First-principles data

Within DFT-r2SCAN, ZnSiN2 in #14 (5 GPa) is found to have an enthalpy relative to the R3m structure of -219.4 meV/atom. ZnS in #186 (relaxed at 12 GPa from wurtzite) was studied in DFT-PBEsol, where its enthalpy relative to the R3m structure equals 2.06 meV/atom.